According to RPBE//r2SCAN+rVV10, the reaction Cl* + H* → HCl(g) (recombinative desorption) with one atom from each of two neighbouring top atoms that aren't dimerised (SiH-Cl and SiH-H) on otherwise H-covered Si(001)-2×1 under −1.5% in-plane strain (2.29 nm² supercell) (remark: r2SCAN+rVV10 missed its lab check on barriers; a lower path may exist) has an activation energy of 1.95 eV and a barrier for the back reaction of the adsorbed products of 1.52 eV.
At the r2SCAN+rVV10 level, the reaction N-H* + ZrCl4 → N-ZrCl3* + HCl on NH2/NH-terminated amorphous Si3N4 (4.3 NH2/nm², 4.3 NH/nm²) (surface cell area 1.16 nm²) (remark: this method missed its lab check on barriers; an unconfirmed saddle; its edge-sharing tetrahedra may be unusually reactive; one patch of a glass that a learned potential made; the slab has a lower form) shows a surface reaction barrier starting from the adsorbed state of 1.18 eV and an energy of the transition state with respect to the separated reactants of -0.90 eV.
According to r2SCAN+rVV10, the ligand transfer F* + Hhfac → hfac* + HF, which hands hfac to a top Hf atom (originally bonded to 5 F and 3 O) on fluorinated (-111) surface of monoclinic HfO2 with 18.3 F atoms per nm² (1.31 nm² supercell) (remark: this method missed its lab check on barriers; the barrier may be largely the molecule's release from another site; the starting site has a lower form; the surface is metastable, as it has a lower form) has an E(TS) − E(adsorbed state) of 1.24 eV, an ETS − E_separated reactants of 0.33 eV and a backward barrier from an intermediate of 1.08 eV.
At the rev-vdW-DF2//r2SCAN+rVV10 level, the reaction Be (adatom) + Ga (top layer) → Be (top layer) + Ga (adatom) (an adatom's exchange into the top layer) on GaAs(110) clean surface (1.35 nm² supercell) (remark: not checked against measurements) shows an activation energy of 0.22 eV and a reverse barrier of 1.15 eV.
At the HSE06-D3(BJ)//r2SCAN+rVV10 level, the ligand transfer F* + Hacac → acac* + HF, which hands acac to a top Al atom (originally bonded to 6 F) on 6-fold site of α-AlF3(01-12) (1.92 nm² supercell) (remark: r2SCAN+rVV10 missed its lab check on barriers; a lower path may exist; the barrier may be largely the molecule's release from another site) shows an E(TS) − E(adsorbed state) of 2.19 eV, an ETS − E_separated reactants of -0.03 eV and an ETS − E_products(ads) of 2.12 eV.
At the HSE06-D3(BJ)//r2SCAN+rVV10 level, the reaction O-H* + CCTBA → O-Co2(CO)6(C6H10·H)* (CCTBA = dicobalt hexacarbonyl tert-butylacetylene) on amorphous SiO2 with 4.1 OH/nm² (surface cell area 1.45 nm²) (remark: r2SCAN+rVV10 missed its lab check on barriers; one patch of a glass that a learned potential made; the adsorbed and transition states count from slightly different forms of the surface; the reference surface relaxed to a lower form; the slab has a lower form) shows a surface reaction barrier starting from the adsorbed state of 1.33 eV.
At the HSE06-D3(BJ)//r2SCAN+rVV10 level, the etch step COF2(g) → COF (on 1 Ge) + F (on 1 Ge) (COF2 breaking its C-F bond) on clean germanium (100) surface with buckled dimers in a p(2×2) arrangement (cell area 1.28 nm²) (remark: not checked against measurements) shows an E_act (adsorbed reactants → TS) of 0.40 eV, an energy of the transition state with respect to the infinitely separated reactants of 0.06 eV, a reverse barrier of 1.87 eV and an overall activation energy (maximum energy increase from any state to any subsequent state) of 0.40 eV.
According to HSE06-D3(BJ)//r2SCAN+rVV10, the reaction SiH4 → SiH3* + H* (opening one of the surface's Si-Ge bonds) on Cl-terminated Si0.5Ge0.5(100)-(2×1) (one Cl per dimer atom) (surface cell area 1.22 nm²) (remark: r2SCAN+rVV10 missed its lab check on barriers; one random arrangement of the alloy) has a surface reaction barrier starting from the adsorbed state of 1.91 eV and an energy of the transition state with respect to the separated reactants of 1.73 eV.
At the RPBE//r2SCAN+rVV10 level, the reaction Ru(dmbd)(CO)3 → Ru(dmbd)(CO)2* + CO* (Ru(dmbd)(CO)3 = tricarbonyl(2,3-dimethylbutadiene)ruthenium) on clean W(110) (surface cell area 1.13 nm²) (remark: r2SCAN+rVV10 missed its lab check on barriers) shows a surface reaction barrier starting from the adsorbed state of 0.46 eV and an energy of the transition state with respect to the separated reactants of -1.97 eV.
At the HSE06-D3(BJ)//r2SCAN+rVV10 level, the reaction H(g) + Cl* → HCl(g) (abstraction by a radical) at a surface Si atom at a step's edge on otherwise H-terminated 4H-SiC(000-1) with bilayer steps (H bonded to a neighbouring Si, A = 2.62 nm² per cell) (remark: r2SCAN+rVV10 missed its lab check on barriers) shows a barrier height referenced to the adsorbed state of 0.57 eV, an ETS − E(separated reactants) of 0.52 eV, a barrier for the back reaction of the adsorbed products of 0.34 eV and an energetic span δE, max(Ej − Ei) with state j after state i, desorption included of 0.57 eV.
At the r2SCAN+rVV10 level, the etch step *NbBr3 + *Br → NbBr4(g) (the Nb is an adatom, and takes Br from the terrace) on Nb(110) bearing 3.3 terrace Br per nm² (1.23 nm² supercell) (remark: not checked against measurements; a higher saddle may lie on the way; other bonds change too) shows an activation energy of 0.65 eV and an ETS − E_products(ads) of 0.26 eV.
According to r2SCAN+rVV10, the reaction [C2H3O2]* + Hf(NMe2)4 → NMe2* + [C2H3O2]Hf(NMe2)3* (Hf(NMe2)4 = tetrakis(dimethylamido)hafnium) at a full inhibitor layer of acetic acid (bound by AcOH → C2H3O2* + ½ H2; 5.6 per nm²) on bare TiN(100) (1.78 nm² cell) (remark: not checked against measurements; from a constrained structure, not a true saddle; its electronic state is in doubt) has a surface reaction barrier starting from the adsorbed state of 3.27 eV.